DFT results

Calculations on H atom adsorbed on Ru–Si-terminated CsCl-structured RuSi(110) bearing 13.4 O/nm² (0.97 nm² of surface per periodic cell) with rev-vdW-DF2 (remark: the surface itself rearranges; the layer rearranges into a lower form than its reference; an adsorbed state may be short-lived; the layer has a lower arrangement that the search missed; may include a further rebuilding of the surface) yield a shortest adsorbate-to-substrate H–Ru bond distance of 1.70 Å.